Simulation summary

| compound | case | method | remark | result |
|---|---|---|---|---|
| aluminum nitride | Fe atom occupying an Al lattice site (Fe<sub>Al</sub>), charge -1, spin 2, about Cs symmetry, nucleus: Al with 4 N at 1.84 to 1.91 Å, 3.1 Å from the atom with the most spin, mean of 2 alike | DD-PBE0 on HSE06 geometries | - | quadrupole coupling constant C<sub>Q</sub>(²⁷Al) -4.39 MHz; integrated spin magnetization in the atom's Voronoi volume 0.009 electrons |
| amorphous In-Zn-O with In:Zn = 1:5 | O atom (bonded to 1 In and 3 Zn; 2.22 Å from the defect) at an O vacancy (charge 0; the missing O was bonded to 4 Zn; nearest metals Zn at 1.6 Å, Zn at 1.7 Å, Zn at 1.8 Å, Zn at 2.0 Å and Zn at 3.4 Å) | r²SCAN | such values missed their lab check; a learned potential made the glass | oxygen-17 quadrupolar coupling C_Q 1.82 MHz; EFG asymmetry parameter η 0.50 |
| water-induced Si–O bond scission in aqueous Si(OH)<sub>3</sub>-OSi(OSiH<sub>3</sub>)<sub>3</sub> (a molecular model of SiO<sub>2</sub>) | pure water, 3 explicit water molecules added, via the associative pathway | r2SCAN-D4/SMD//B3LYP-D4 | this method missed its lab check | overall free-energy barrier ΔG‡ (25 °C, largest climb from the reactants or any earlier minimum) 71.6 kJ mol⁻¹; log10 of the Eyring rate constant per bond (s⁻¹) in pure water at 25 °C 0.3 |
| hydrogen at an interstitial site near the interface of nitrided SiO<sub>2</sub> with the polar basal faces of 4H-SiC | 4.7 Å into the 4H-SiC from interface 2, the C face, (000-1), of 4H-SiC against nitrided SiO2, bonded to 1 C at charge +1, bonded to 4 Si at charge -1 | HSE | one site in one model | net spin moment, q = +1 0.00 μ_B; nearest-neighbour distance of the H atom (H–C), q = +1 1.112 Å; intrinsic atomic orbital (IAO) partial charge of H in charge state +1 0.26 e |
| tetragonal strontium titanate | Ru atom occupying a Ti lattice site (Ru<sub>Ti</sub>), total spin moment of 3 μB in the +1 charge state and 2 μB in the 0 charge state | HISS | depends on the cell's size; may include a distortion of the host itself; such barriers missed their lab check, and real ones can be far lower | Marcus barrier for electron capture in charge state +1 0.22 eV; ΔE<sub>b</sub> for hole capture, q = 0 (classical, from potential energy curves along the configuration coordinate) 0.38 eV; Marcus activation energy for hole capture by the defect in charge state 0 0.33 eV |
| otherwise H-covered Si(110) | reaction Ge2H5* + H* → GeH2* + GeH4(g) (elimination from an adsorbed fragment; the group's GeH3 leaves with the other site's H, and its Ge atom bonds to that site) at two bonded surface atoms (Si-Ge2H5 and Si-H), 1.25 nm² cell | rev-vdW-DF2//r2SCAN+rVV10 | not checked against measurements; a higher saddle may lie on the way; the saddle covers only part of the step | energy barrier 2.48 eV; activation barrier for the reverse reaction, starting from the adsorbed products 0.86 eV |
| Ga on Hf's site near the interface of amorphous HfO2 on amorphous InGaZn4O7 | 6.0 Å into the amorphous HfO2 from interface 2, at a site bonded to 6 O | HISS | one site in one model; the glass itself may hold the carrier; involves a charge at which the stack's own anions bond to each other; not converged with the cell's size; the same calculation in HSE06 missed its lab check | +3/+2 CTL referenced to the VBM of amorphous InGaZn<sub>4</sub>O<sub>7</sub> 0.33 eV |
| H interstitial in amorphous In-Ga-Zn-O (In:Ga:Zn = 3:2:1) | number of atoms: 174, sample index: 1, Fermi level: CBM, reference: ½H<sub>2</sub> | HSE | a learned potential made the glass; the activation energy is too high, to judge by measurements | formation energy of the most stable site plus percolation barrier for migration, charge +1 0.12 eV |
| OH-terminated m-HfO<sub>2</sub>(-111) (terminal OH: 2.3 nm⁻², bridging OH: 2.3 nm⁻²) | C atom (bonded to 3 H and Al) of intact adsorbed AlMeCl2, areal coverage of 0.76 per square nanometer | HSE06 ΔSCF on r2SCAN+rVV10 geometries | not checked against measurements; a bond of the surface opens | core-level C 1s binding-energy shift (relative to C bonded to 3 H and Al in gaseous AlMeCl2) -2.59 eV |
| β-silicon carbide | B–B complex (B<sub>Si</sub>–B<sub>Si</sub>), 3C polytype, charge -1, spin 1/2, about Cs symmetry, nucleus: C with 4 Si at 1.88 to 1.90 Å, 2.96 Å from the atom with the most spin, mean of 2 alike | r2SCAN on HSE06 geometries | - | integrated spin magnetization in the atom's Voronoi volume 0.037 electrons |
| Al(acac)I2(a) → AlI<sub>2</sub>(a) + acac(a) on Al-terminated NiAl(100) | acac: acetylacetonate | optB88-vdW//rev-vdW-DF2 | the same calculation in rev-vdW-DF2 missed its lab check; a lower path, on which other bonds change too, may exist; only an estimate, as no saddle converged | activation barrier relative to the adsorbed reactant 0.80 eV; E<sub>TS</sub> − E(gas-phase reactant) -3.09 eV |
| gaseous Pd(NH2)(hfac) | name: amido(hexafluoroacetylacetonato)palladium | ωB97M-V//ωB97X-D3(BJ) | - | 2S+1 (ground state) 1 |
| reactant complex of the gas-phase ligand exchange TiCpCl3 + AlH3 → TiHCl3 + AlH2Cp | spin-zero state | ωB97X-D3(BJ) | - | titanium–carbon distance for the bond that the reaction cleaves 2.28 Å; Mayer bond order of the Ti–C bond broken in the reaction 2.30; aluminum–hydrogen distance for the bond that the reaction cleaves 1.68 Å; Mayer bond order of the Al–H bond broken in the reaction 0.45; r(Ti–H) for the bond made in the reaction 1.81 Å; Mayer bond order of the Ti–H bond formed in the reaction 0.49 |
| the reaction MoOCl4* → MoCl4* + O* on Si-terminated tetragonal MoSi2(112) precovered with 19.4 Mo per nm² | 1.24 nm² cell | rev-vdW-DF2 | the barrier may be far too high, as the path may not begin at the reactant's lowest pose | d(Mo–O) at the transition state for the bond being cleaved 2.58 Å; TS imaginary mode frequency with a frozen slab (absolute value) 45 cm-1; net adsorbate charge at the transition state from Bader analysis -2.04 e; ZPE correction to the forward barrier -0.02 eV |
| OH-terminated amorphous InGaZnO<sub>4</sub> (6.9 OH nm⁻²) | band of the rock of CH3 bonded to C (the highest in wavenumber of 4 such; one mode per cell) at the reacting site before the step O-AlMe(OiPr)* + H2O → O-Al(OH)(OiPr)* + CH4 (earlier: AlMe2(OiPr) monomer binds at O-H and loses Me as CH4), cell area 1.2 nm² | r2SCAN+rVV10 | such values missed their lab check in r2SCAN+rVV10; one small patch, and a learned potential made the glass | harmonic vibrational frequency 1198 cm-1; harmonic frequency with H replaced by D 1022 cm-1 |
| amorphous In-Ga-Zn oxide (In:Ga:Zn = 2:3:1) | In atom (bonded to 6 O; 3.98 Å from the defect) at an O vacancy with one H 4.2 Å away (charge -1; as H on metal; the missing O was bonded to 2 In and 2 Ga; the metals nearest to the vacant site are In at 1.6 Å, Zn at 1.8 Å, Ga at 1.9 Å, Ga at 3.1 Å and Ga at 3.6 Å) | r²SCAN | not checked against measurements; a learned potential made the glass; it may ionize in a larger cell; metals trap two of the electrons, and in HSE06 such forms are almost never as stable as charge +1; without the cell's charged background, about 0.2 eV higher per unit of positive charge; with the core hole its sign may differ | In 1s binding energy shift in the initial-state approximation, relative to the In mean in the pristine film 0.12 eV; initial-state In 1s core-level binding energy shift relative to the same atom in the defect-free structure 0.03 eV |
| breakup of surface-bound CH<sub>3</sub>CHCH<sub>2</sub> into an adsorbed CH<sub>3</sub>CHCH fragment and one hydrogen adatom on the scandium/silicon-terminated (010) face of ScSi (c the shortest axis, b the longest) | - | r2SCAN+rVV10//rev-vdW-DF2 | the same calculation in rev-vdW-DF2 missed its lab check | activation barrier relative to the adsorbed reactant 0.92 eV; E<sub>TS</sub> − E(gas-phase reactant) 0.02 eV |
| amorphous In-Ga oxide (In:Ga = 1:5) | O atom (bonded to 3 Ga at 1.89 to 2.02 Å), defect-free, quenched sample 8 | LAK on r2SCAN geometries | such values missed their lab check; a learned potential made the glass | oxygen-17 quadrupolar coupling C_Q 4.58 MHz |
| pristine Co(0001) | surface Co atom (bonded to 9 Co, and to Br of the adsorbate; level with the adsorbate-free surface's top heavy atom; one of 8 alike) beside reacted SiBr4 (split into BrSi (on Co) and 3 × Br (on Co)), areal coverage of 1.19 per square nanometer | r2SCAN on r2SCAN+rVV10 geometries | other products may be lower | ground-state q<sub>Bader</sub>(Co) 0.09 e; Bader charge of Co with the core hole (hole charge included) -0.02 e; spin magnetic moment localised on the cobalt site in the ground state (GS) 1.84 μ_B; Co local magnetic moment (spin part, with core hole) 0.51 μ_B; initial-state Co 2p3/2 CLS range over like atoms (max − min) 0.07 eV |
| 1L-TaOCl<sub>2</sub> in the NbOI<sub>2</sub>-type phase | optimized from a polar starting geometry | LDA | not checked against measurements; it has no polar well | calculated bandgap energy 0.7 eV |
| amorphous In-Ga-Zn oxide (In:Ga:Zn = 1:2:1) | hydroxyl's H at interstitial H (charge -1; with two electrons trapped on metals) | HSE06 on r2SCAN geometries | such values missed their lab check, which had only other elements; a learned potential made the glass; some sites may ionize in a larger cell; most sites include a lasting rearrangement of the glass; most sites are probably less stable than at charge +1 | absolute ²H quadrupole coupling constant C_Q, averaged over 33 sites 0.254 MHz; minimum magnitude of the ²H quadrupolar coupling constant C_Q over 33 sites 0.151 MHz; largest absolute ²H quadrupole coupling constant C_Q among 33 sites 0.304 MHz; ²H NQCC (C_Q) magnitude scatter (1σ, N = 33 sites) 0.046 MHz; mean abs(C_Q) of ²H over 4 sites where the attached O is coordinated by 2 Ga 0.279 MHz; site-averaged ²H NMR quadrupolar coupling magnitude C_Q (5 sites whose oxygen is bonded to 1 gallium and 1 zinc neighbours) 0.266 MHz |
| polar o-ZrO<sub>2</sub> with 12.5% of the cations replaced by Ti | biaxially strained (0%) (001) film, single Zr<sub>28</sub>Ti<sub>4</sub>O<sub>64</sub> SQS, coherent polarization reversal, O-crossing path through Pbcm (cation planes traversed) | r²SCAN | the same calculation in r2SCAN+rVV10 missed its lab check; real films switch at far lower fields | intrinsic E<sub>c</sub> from the steepest slope of the path (forward) 12.6 MV/cm; homogeneous-switching coercive field from the path's steepest slope, backward 12.5 MV/cm |
| amorphous Ga-Zn-O with Ga:Zn = 1:2 | O atom (neighbours Ga at 1.86 Å (which has 4 O), Zn at 1.93 Å (4 O), Zn at 2.10 Å (4 O), Ga at 2.14 Å (3 O); 2.77 Å from the defect) at an O vacancy holding one H (charge -1; as H on metal; the missing O was bonded to 3 Ga; nearest metals Ga at 1.5 Å, Ga at 1.9 Å, Ga at 2.0 Å, Zn at 2.5 Å and Zn at 3.4 Å) | r2SCAN ΔSCF | not checked against measurements; a learned potential made the glass; it may ionize in a larger cell; metals trap two of the electrons, and in HSE06 such forms are almost never as stable as charge +1; without the cell's charged background, about 0.2 eV higher per unit of positive charge | core-electron binding energy shift ΔCEBE of O 1s from the O mean in the defect-free film -0.40 eV |
| O interstitial close to the Si(001)/HfSiO<sub>4</sub> interface | 0.5 Å from interface 2 into the Si, lower (001) Si face in contact with HfSiO<sub>4</sub>, 3×Si bonds for Q = +2, 2×Si bonds for Q = -2 | HSE | one site in one model; shallow levels aren't counted | equilibrium charge state for any Fermi level position in the Si gap 0.00 e |